| crystal | case | functional | remark | magnitude of the energy change of the defect from one domain to the other [eV] |
|---|---|---|---|---|
| 180° domain wall on (010) in ferroelectric orthorhombic Pca2_1 Hf0.5Zr0.5O2 with Si substituted for Hf at the wall | with the tetragonal pattern kept and the polar layers in register, cations ordered in planes that alternate along c, at -2% biaxial strain across the polar axis, charge 0, defect at (0, 0, 0) of the non-polar parent's cell, one defect per 53 Å² of wall | r2SCAN+rVV10 | not checked against measurements | 0.002 |
| La in place of Hf at the 180° domain wall on (010) in polar orthorhombic (Pca21) HfO2 | with the tetragonal pattern kept and the polar layers in register, at -1% biaxial strain across the polar axis, charge -1, defect at (0, 0, 0) of the non-polar parent's cell, one defect per 53 Å² of wall | PBEsol on r2SCAN+rVV10 geometries | not checked against measurements; uncorrected for its images' field, which can attract the wall | 0.000 |
| 180° domain wall on (010) in ferroelectric orthorhombic Pca2_1 Hf0.5Zr0.5O2 with Al substituted for Hf at the wall | cation-ordered (planes alternating along c), tetragonal pattern and polar-layer alignment preserved, q = -1 defect at (0, 0, 0) referred to the nonpolar parent cell, 53 Å² of boundary per defect | HSE06 on r2SCAN+rVV10 geometries | not checked against measurements; uncorrected for its images' field, which can attract the wall | 0.000 |
| O vacancy at the 180° domain wall on (100) in polar orthorhombic (Pca2₁) HfO2 | with the tetragonal pattern reversed and the polar layers in register, charge +2, defect at (0.25, 0.75, 0.25) of the non-polar parent's cell, 3-fold O site, one defect per 51 Å² of wall | HSE06 on r2SCAN+rVV10 geometries | not checked against measurements; uncorrected for its images' field, which can attract the wall | 0.002 |
| substitutional Y on the Hf site with a paired O vacancy at the 180° domain boundary on the (100) plane in polar Pca2₁ Hf0.5Zr0.5O2 | tetragonal pattern flipped across the wall, polar layers lined up, alternating cation planes stacked along c, complex in the +1 charge state occupying (0, 0, 0) and (-0.25, -0.25, -0.25) of the nonpolar parent structure, 3-coordinated oxygen site, one complex every 51 Å² of wall | r2SCAN+rVV10 | not checked against measurements; uncorrected for its images' field, which can attract the wall; the defect changes its form as the wall passes | 0.805 |
| 180° domain wall on (100) in ferroelectric orthorhombic Pca2_1 HfO2 with Al substituted for Hf at the wall | unflipped tetragonal distortion, zero polar-layer shift across the wall, q = -1, defect at x = 0.5, y = 0, z = 0.5 of the nonpolar parent cell, areal density 1/(51 Å²) on the wall | PBEsol on r2SCAN+rVV10 geometries | not checked against measurements; uncorrected for its images' field, which can attract the wall | 0.004 |
| substitutional Y on the Hf site with a paired O vacancy at the 180° domain boundary on the (100) plane in polar Pca2₁ HfO2 | unreversed tetragonal mode, in-register polar layers, q = +1, pair at nonpolar parent positions (0.5, 0, 0.5) and (0.25, -0.25, 0.75), O site (CN = 3), ADW = 51 Å² per pair | LDA on r2SCAN+rVV10 geometries | not checked against measurements; uncorrected for its images' field, which can attract the wall | 0.174 |
| O vacancy at the 180° domain wall on (010) in polar orthorhombic (Pca2₁) Hf0.5Zr0.5O2 | tetragonal pattern maintained, in-register polar layers, cation planes alternating along the c axis, defect charge +2, position (0.25, 0.25, 0.25) in nonpolar parent coordinates, O site with CN = 4, DW area per defect 53 Å² | HSE06 on r2SCAN+rVV10 geometries | not checked against measurements; uncorrected for its images' field, which can attract the wall | 0.052 |